{"compound": "AlIn2Se2S2", "space_group": "C2/m", "method": "DFT-r2SCAN", "ΔHf [eV atom⁻¹]": -0.72}
{"compound": "Cu2SnGeP4", "space_group": "I-4", "method": "WC", "remark": "doubtful: it includes the strain energy of another functional's geometry", "ΔHf [eV atom⁻¹]": -0.04}
{"compound": "ordered SrSe0.5Te0.5", "space_group": "R-3m", "method": "LAK", "remark": "doubtful: it includes the strain energy of another functional's geometry", "ΔHf [eV atom⁻¹]": -2.08}
{"compound": "Hg2Be3S4Se", "space_group": "R3m", "method": "PET-OMat-S (machine-learned potential)", "ΔHf [eV atom⁻¹]": -0.50}